Computed values

| Compound | Space group | System | Functional | Remark | Result |
|---|---|---|---|---|---|
| ZrNi2Si2 | I4/mmm | Ti substituting for Zr, 1 in 5 | r²SCAN | - | mean density of states in a window of roughly ±0.4 eV centred on EF 0.607 states/eV per atom |
| (100) monoclinic Na2ZnPH surface | P21/m | 6.0 Å film | LDA | - | electron affinity 0.84 eV |
| RhPt2Bi4 | - | (001) film, about 12 Å thick (on the ordered crystal's own axes), with As for the outermost Bi | PBEsol | - | nearest-neighbor distance averaged over all atoms 2.572 Å; separation of the outermost nuclei along the surface normal 10.55 Å; substituent–host NN distance in the slab 2.392 Å |
| (010) monoclinic ordered AlP0.8Sb0.2 surface | Cm | 7.9 Å film | vdW-DF-cx | - | ionisation energy 5.57 eV |
| orthorhombic Mg2Ag2BiSb | Imma | - | r²SCAN | - | E_form -0.18 eV per atom |
| NaFeF3 | Pnma | (100) surface, 8.5 Å film | HSE06 | - | electron affinity 2.11 eV |
| cubic Fe7Co | Fm-3m | - | PBEsol | doubtful | elastic stiffness constant C44 227.2 GPa; largest on-site spin moment 1.584 Bohr magnetons; ΔH_mix from the Fm-3m end members Fe and Co 4.218 meV per atom; νH 0.276 |
| cubic CrFe4Rh | F-43m | Va(Rh)^0 defect, 24-atom cell | PBEsol | doubtful | mean density of states in a window of roughly ±0.4 eV centred on EF 0.994 states/eV per atom; DOS spin polarization near EF 2.18 %; net spin magnetization integrated over the cell 21.27 Bohr magnetons; largest on-site spin moment 2.262 Bohr magnetons |